reaction Ru(cymene)(chd)* → Ru(cyclo[C(CH(CH3)2)CHCHC(CH2)CHCH])(chd)* + H* on Ru(0001) precovered with 0.6 cymene per nm², 1.59 nm² cell, chd: 1,3-cyclohexadiene, cymene: p-cymene / harmonic transition-state theory on rev-vdW-DF2 (remark: this method missed its lab check on clean surfaces' barriers; may be too fast, as any rise to the separated fragments isn't counted) / lg(k_fwd/s⁻¹) at 200 °C 9.2 / lg(k_fwd/s⁻¹) at 300 °C 9.8 / lg(k_fwd/s⁻¹) at 400 °C 10.3
gaseous ReO3(NH2), name: amidotrioxorhenium / ωB97M-V without VV10//ωB97X-D3(BJ) (remark: not checked against measurements) / average static electronic dipole polarizability 8.20 Å3
gas-phase ion-pair formation e⁻ + In(allyl) → In⁺ + allyl⁻ + e⁻ / PBE0-D3(BJ)//ωB97X-D3(BJ) (remark: not checked against measurements; a structure keeps a stray imaginary mode) / thermochemical reaction threshold ΔE(0 K) 7.27 eV
amorphous In-Ga oxide (In:Ga = 2:1), O atom (bonded to 1 In and 2 Ga; 2.89 Å from the defect) at an O vacancy (charge +2; the missing O was bonded to 1 In and 2 Ga; nearest metals Ga at 2.1 Å, In at 2.4 Å, Ga at 2.6 Å, In at 3.3 Å and In at 3.3 Å) / r2SCAN (remark: such values missed their lab check; a learned potential made the glass; the sign means little, as η is near 1) / electric quadrupole coupling constant C_Q of the O-17 nucleus -4.47 MHz / electric field gradient asymmetry parameter 0.98
gas-phase dissociation ZrCp(NH2)2 → Zr(NH2)2 + Cp / ωB97M-V//ωB97X-D3(BJ) (remark: not checked against measurements; a ground state's spin is unsure; spin-contaminated) / bond cleavage energy at 0 K 4.60 eV
Al-terminated Al3Ti(110) surface with one Al atom at 1.1 Å depth replaced by W / rev-vdW-DF2 / W z-coordinate relative to the top atoms of the clean slab (positive towards vacuum) -1.33 angstrom / displacement Δr of W from its nominal lattice site 0.22 angstrom / W–Ti nearest-neighbour distance 2.71 angstrom / W–Al nearest-neighbour distance 2.78 angstrom / Bader charge on W -1.66 e / greatest distance moved by a host atom 0.12 angstrom
dissociative attachment process e + SiH3F → F⁻ + SiH3 in the gas phase / r2SCAN-D4//ωB97X-D3(BJ) (remark: not checked against measurements) / thermochemical reaction threshold ΔE(0 K) 2.96 eV
(Nb, N) co-substituted perovskite CaTiO3 (1 Nb on Ti sites and 1 N on O sites per 8 formula units), lowest arrangement found, stress-free, space group P1, pseudocubic axes a ≤ b ≤ c / LDA (remark: not checked against measurements; functionals disagree on how polar it is; the cell is polar, so this may be a frozen ferroelectric's response; includes local shifts around the defects) / ionic contribution to the polarization based on formal charges 6.2 μC cm⁻²
interstitial N2 in a-InGaZnO4, at a site beside a void where it rests at charge 0 as an N2 molecule, with N bonded to no metal, and N bonded to Zn at 2.38 Å, Fermi level at the conduction band minimum, against N2 gas / HSE06 (relaxed in HSE06) (remark: a learned potential made the glass; not checked against measurements; without dispersion; one site in one model) / charged-state formation energy (q = 0) 1.51 eV
(0001)-oriented graphite, one impact of a neutral 14 eV Ar atom, incident at 45° from the normal, on a line that passes 1.42 Å from C at the top and 0.43 Å from C at the top, slab at 0 K, at the moment of the greatest force on the projectile / r2SCAN molecular dynamics (remark: one trajectory, not a mean) / total force on the impinging particle 11.4 eV/Å / d(projectile–nearest C) 2.10 angstrom / depth of the impinging particle referenced to the topmost atom of the host (positive downwards) -1.76 angstrom / kinetic energy E_kin of the bombarding particle 8.26 eV
reaction Ni(iPr-amd)2* → Ni(iPr-amd)* + iPr-amd* on Al/Ni-terminated NiAl(110) precovered with 0.6 iPr-amd per nm², 1.64 nm² cell, iPr-amd: N,N'-diisopropylacetamidinate / harmonic transition-state theory on optB88-vdW//rev-vdW-DF2 (remark: the same calculation in rev-vdW-DF2 missed its lab check on clean surfaces' barriers; the barrier may be far too high, as the top wasn't joined to the reactant; no saddle, as the path falls straight to the products; may be too fast, as any rise to the separated fragments isn't counted) / lg(k_fwd/s⁻¹) at 200 °C 5.3 / lg(k_fwd/s⁻¹) at 300 °C 5.9 / lg(k_fwd/s⁻¹) at 400 °C 6.3
ZrN [Fm-3m], random vacancies on the Zr sublattice, 12.0 per 100 lattice sites, or 24% of the Zr sites / PBEsol / minimum interatomic distance r_min for Zr-Zr pairs 2.94 angstrom / minimum Zr–N nearest-neighbor distance 1.92 angstrom / minimum interatomic distance r_min for N-N pairs 2.53 angstrom
amorphous SiO2 with 2.1 OSiMe3 and 2.1 OH per nm², F atom (in F5Mo; bonded to Mo; one of 5 alike) of reacted MoF6 (split into CH3F5Mo (with CH3 from the slab, with no bond to the surface) and F (on Si)), coverage 0.69 per nm² / PBEsol ΔSCF on r2SCAN+rVV10 geometries (remark: not checked against measurements; one small patch, and a learned potential made the glass; the surface is metastable, as it has a lower form; other products may be lower; less sure, as electrons probably drifted into a level that the hole pulls down) / EB(F 1s) − EB(F 1s, F bonded to Mo in MoF6 gas) -2.46 eV
Zr5AgIn3 [P63/mcm], r2SCAN structure / HSE06 + Boltzmann transport with a constant mean free path (remark: the same calculation in r2SCAN missed its lab check; a component's sign depends on the scattering that is assumed; so anisotropic that a polycrystal's value can lie far from the mean) / 295 K ordinary Hall coeff. (low field, B along a, − for electrons, + for holes) -0.829 ×10⁻¹⁰ m³/C / low-field ordinary Hall coefficient RH at 295 K for B ∥ c 5.86 ×10⁻¹⁰ m³/C / low-field ordinary Hall constant at 295 K, averaged over field directions (positive if hole-like) 1.40 ×10⁻¹⁰ m³/C
bare Mo(110), band of the up-and-down vibration of H bonded to three Mo (mixed with the in-plane vibration of H bonded to three Mo; one mode per cell) at the reacting site after the step EtSH → SEt* + H* (EtSH dissociates at a bond to H), 1.1 nm² cell / r2SCAN+rVV10 (remark: not checked against measurements; the product may have lower forms) / infrared intensity I⊥ (per cell, field perpendicular to the surface plane) 0.1 km/mol
isolated Ga⁰–Ba⁰ atom pair, lowest electronic state found, spin-unrestricted / scalar-relativistic MP2 (remark: unlike r2SCAN's) / number of unpaired electrons (nα − nβ) at r = 0.8 Å 1
gas-phase dissociative ionization e⁻ + NEt → CH3CHN + H⁺ + 2 e⁻, parent molecule: ethylnitrene / CCSD(T)//ωB97X-D3(BJ) (remark: not checked against measurements) / thermochemical reaction threshold ΔE(0 K) 14.85 eV
the gas-phase dissociative ionization e⁻ + SeH(OMe) → Se(OMe) + H⁺ + 2 e⁻ / r2SCAN-D4//ωB97X-D3(BJ) (remark: not checked against measurements) / thermochemical reaction threshold ΔE(0 K) 16.49 eV
tetragonal Hf0.5Zr0.5O2 in P42/nmc with La at 12.5% and Ce at 6.25% of the cation sites and O vacancies at 3.12% of the O sites for charge neutrality, stress-free, one quasi-random Hf13Zr13La4Ce2O62 cell / r2SCAN+rVV10 (remark: the tetragonal cell is distorted, and is tetragonal only on average) / Ce effective coordination number 7.1 / average length of bonds to Ce 2.309 angstrom / O effective coordination number 3.4 / average length of bonds to O 2.173 angstrom
otherwise clean GaN(10-10), loss peak (mostly the Ga-H stretch of GaH bonded to three N) in the infrared difference spectrum (after less before, reacting groups only, field normal to the surface, 20 cm-1 line width) of the step H* + H* → H2(g) (at two bonded surface atoms (Ga-H and N-H)), 1.3 nm² cell / r2SCAN+rVV10 (remark: the product may have lower forms) / harm. freq. 1985 1/cm
gas-phase dissociative electron attachment e⁻ + AlMe3(OH2) → AlMe2(OH2)⁻ (as loosely held pieces) + CH3 / CCSD(T)//ωB97X-D3(BJ) (remark: not checked against measurements) / thermochemical reaction threshold ΔE(0 K) 2.81 eV
4H-SiC, cadmium at the silicon position, in its lowest form at each charge / HSE06 (remark: its two charges lie on unlike sites or axes; not checked against measurements) / trap level Et − Ev (-1/-2) 1.47 eV / dε(-1/-2)/dP, referenced to the VBM 6 meV/GPa / pressure coefficient of the (-1/-2) transition level relative to the conduction band, as depth below the CBM -3 meV/GPa
ordered Sc0.125Al0.875N [Cm], magnesium at the scandium position, an ordered alloy, with the pure elements as reservoirs / HSE06 (remark: a hybrid suits this metal reservoir poorly; not checked against measurements) / defect formation energy with EF halfway between the VBM and CBM 2.02 eV / energetically most favorable charge state, Fermi level halfway between VBM and CBM -1 e / formation energy at the VBM for charge state 0 3.86 eV / formation energy at the VBM for charge state -1 4.71 eV
gaseous RuH(CO), name: carbonylhydridoruthenium / B2GP-PLYP-D3(BJ)//ωB97X-D3(BJ) (remark: not checked against measurements) / first vertical ionization energy 8.26 eV / adiabatic IP 8.15 eV / EA_vert 0.70 eV
SiClF3 on a NiSi(010) surface terminated by both Ni and Si atoms (indexed with b < a < c) / r2SCAN+rVV10//rev-vdW-DF2 (remark: the same calculation in rev-vdW-DF2 missed its lab check on binding energies) / free energy of adsorption with harmonic vibrational contributions at 200 °C and 10 Pa 0.83 eV / free energy of adsorption with harmonic vibrational contributions at 300 °C and 10 Pa 1.06 eV / free energy of adsorption with harmonic vibrational contributions at 400 °C and 10 Pa 1.28 eV
HCl/m-HfO2(-111) at a coverage of 5.3 HCl per nm², starting from the clean surface, removal of one surface atom as HfCl4(g), 1.31 nm² cell / r2SCAN+rVV10 (remark: not checked against measurements; a rebuilt layer, which a real surface needn't reach; an upper bound) / energy of removal at the most favourable site found, using surface ligands where any are needed 5.84 eV
Pd2Si [P-62m], Pd–Si vacancy pair / r2SCAN (remark: this method missed its lab check on diffusion in compounds; a lower path may exist; may depend on the cell's size; the crystal distorts easily, so it may depend on the cell) / activation energy for migration within the ab plane 0.85 eV / Q⊥c (formation plus migration), stoichiometric crystal at 300 °C 3.08 eV / diffusion barrier within the basal plane with the lowest metastable state along the pathway as the energy zero 0.77 eV / activation energy for migration along [001] 0.44 eV / defect formation energy plus migration barrier along the c axis, stoichiometric crystal at 300 °C 2.66 eV / c-direction migration barrier Em (reference: lowest metastable intermediate on the path) 0.41 eV
gaseous Ru(Me-amd)2, name: bis(N,N'-dimethylacetamidinato)ruthenium / ωB97M-V//ωB97X-D3(BJ) / Ru(4d) character of the hole left by vertical ionisation 76 % / Ru(5s) character of the hole left by vertical ionisation 17 % / RMS radius of the vertically ionized orbital 1.3 angstrom
monoclinic ZrO2 (P21/c) missing 1.56% of its O atoms, with the resulting vacancies uncompensated, clamped to the polar phase's (001) plane at +2% biaxial strain, in its own lowest orientation, Zr32O63 cell / PBEsol (remark: not checked against measurements) / smallest of the three pseudocubic lattice parameters 5.147 angstrom / intermediate pseudocubic lattice parameter 5.152 angstrom / longest pseudocubic lattice constant 5.360 angstrom
ZrCuSn [Pnma], r2SCAN structure, axes b < a < c / HSE06 / average Fermi velocity 5.34 ×10⁵ m/s
O interstitial in amorphous In-Ga-Zn-O (In:Ga:Zn = 1:4:1), mean over sites / HSE06 (relaxed in HSE06) (remark: a learned potential made the glass; not checked against measurements, and a related check on crystals missed) / U_eff -0.78 eV
gas-phase reaction Sc(vinyl)3 → ScH(vinyl)2 + C2H2 / transition-state theory on r2SCAN-D4//PBE0-D3(BJ) (remark: not checked against measurements; the saddle lies below the separated products) / log10(k∞/s⁻¹) at 200 °C -6.0 / log10(k∞/s⁻¹) at 300 °C -2.0 / log10(k∞/s⁻¹) at 400 °C 0.9